1. tetragonal LiCuGa2Se4 (space group #121): OFR2 enthalpy of formation -0.72 eV per atom
2. CuNi2Si (space group P4/mmm): SCAN DOS within ~0.4 eV of EF 0.477 states/eV per atom
3. orthorhombic Ag3Y6Al2In (space group #71): PET-OMat-S (machine-learned potential) lowest Γ-point phonon frequency excluding acoustic modes (imaginary reported as negative) 27.53 cm⁻¹
4. Ru2SiP (space group P4/mmm): rev-vdW-DF2 lowest Γ-point phonon frequency excluding acoustic modes (imaginary reported as negative) 126.4 cm⁻¹
5. Ba2Au (space group R-3m): PET-OMAD-S (machine-learned potential) C44 7.02 GPa, Hill-averaged Poisson ratio 0.295, longitudinal acoustic velocity (polycrystalline average) 1.906 km s⁻¹, aggregate shear-wave velocity VS 1.028 km s⁻¹, Debye characteristic temperature from elastic data 95.35 K
6. BaCu2Si (space group Pmmn), on the lattice of BaNi2Si: HSE06 computed bandgap energy 0.00 eV
7. monoclinic Ba2AuIn3 (space group #8), +1.5% (001) biaxial strain: CHGNet 0.3.0 (machine-learned potential) atomic volume 32.5 Å3/atom
8. orthorhombic La2CdO2 (space group #69): HSE06 DOS within ~0.4 eV of EF 0.426 states/eV per atom
9. SrCaO2 (space group I41/amd), +3% uniaxial strain along [110]: GGA-PBEsol computed lowest direct band-gap energy E_dir 3.276 eV
10. tetragonal CaRuO4 (space group #88), -1% (001) biaxial strain: HSE06 computed lowest direct band-gap energy E_dir 2.185 eV, largest local magnetic moment (spin contribution) 0.949 μ_B, E_strain 1.379 meV/atom, mean biaxial stress (tension positive) -1.724 GPa
11. Ta4GaC2P (space group P-6m2): HSE06 atomic volume 13.8 Å3/atom
12. rhombohedral RbK2LuBr6 (space group #146): MACE-MPA-0 (machine-learned potential) enthalpy of formation -1.98 eV per atom
13. cubic Zn2Si (space group #225): HSE06 atomic volume 17.2 Å3/atom
14. low quartz (SiO2): GGA-PBEsol computed bandgap energy 5.70 eV [experiment: band gap 9.0 eV (quartz, approximate)]
15. orthorhombic RbLi5O6 (space group #44): vdW-DF2 atomic volume 12.1 Å3/atom
16. monoclinic K4H2SeSI2 (space group #6): GGA-PBEsol static relative permittivity 6.4